Computed values

compound & space group & theory & result \\
\hline
Zr6Mn2Pt & Immm & r2SCAN & N(EF) with SOC 0.92 per eV per atom; E_coh (SOC) 5.24 eV atom⁻¹ \\
IrPt2B2 & C2/m & r2SCAN & N(EF) with SOC 0.29 per eV per atom; E_coh (SOC) 5.98 eV atom⁻¹ \\
tetragonal K2Pu2I2Cl5 & I4/mmm & r2SCAN+rVV10 & N(EF) with SOC 0.59 per eV per atom \\
hexagonal MgIrB & P-6m2 & r2SCAN & N(EF) with SOC 0.25 per eV per atom; E_coh (SOC) 5.19 eV atom⁻¹ \\
tetragonal Sc2Pt2Sn & P4/mbm & r2SCAN & N(EF) with SOC 0.43 per eV per atom \\
hexagonal TaRuGa & P-62m & r2SCAN & N(EF) with SOC 0.26 per eV per atom \\
tetragonal Ta5Mn4Ru & P4/mmm & r2SCAN & N(EF) with SOC 0.26 per eV per atom; E_coh (SOC) 5.86 eV atom⁻¹ \\
tetragonal WMn4Al3 & P4/mmm & r2SCAN & N(EF) with SOC 0.32 per eV per atom; E_coh (SOC) 4.06 eV atom⁻¹ \\
monoclinic Tl2Mn2AsS6 & C2/m & r2SCAN & N(EF) with SOC 0.40 per eV per atom \\
hexagonal VCo4Pt & P6/mmm & r2SCAN & N(EF) with SOC 0.83 per eV per atom; E_coh (SOC) 4.81 eV atom⁻¹ \\
hexagonal ErPt2Sn & P63/mmc & r2SCAN & N(EF) with SOC 0.42 per eV per atom \\
orthorhombic HfNi5P4 & Immm & r2SCAN & N(EF) with SOC 0.49 per eV per atom; E_coh (SOC) 4.89 eV atom⁻¹ \\